Computed values

[r²SCAN] lacunar spinel GaTa₄Se₈: √⟨v_F²⟩ = 1.52 10⁵ m/s, ωp (E ∥ a) = 1.28 eV, ωp (E ∥ b) = 1.28 eV, unscreened plasma frequency along c = 1.28 eV
[r²SCAN] TiNbB₂ (space group Amm2): √⟨v_F²⟩ = 4.88 10⁵ m/s